Computed values

At the LDA level, Cd3S2Te (P3m1) (-1% biaxial strain in the (0001) plane) shows an a-axis lattice constant of 4.185 Å, a c of 10.51 Å, a density of 5.512 g/cm^3, a ⟨d$_{NN}$⟩ of 2.536 Å, a smallest first-neighbour distance of tellurium of 2.711 Å and a distance from Te to its farthest first-shell neighbor of 2.772 Å.